Calculated properties

compound & space group & case & theory & remark & result \\
\hline
free-standing 1T-PtSe2 monolayer with Bi at the Se site & - & - & rev-vdW-DF2 & such values missed their lab check & (1+/0) defect level above the top of the valence band 0.00 eV; (1+/0) defect level below the bottom of the conduction band 1.30 eV; (+1/0) transition level referenced to vacuum -5.86 eV; (0/1-) defect level above the top of the valence band 0.78 eV; (0/1-) defect level below the bottom of the conduction band 0.52 eV; (0/-1) transition level referenced to vacuum -5.08 eV \\
alpha-quartz GeO2 & P3121 & B on Ge's site & HSE06 hybrid DFT & the host's gap may be too narrow; not checked against measurements & (0/1-) defect level above the top of the valence band 2.13 eV; (0/1-) defect level below the bottom of the conduction band 3.72 eV \\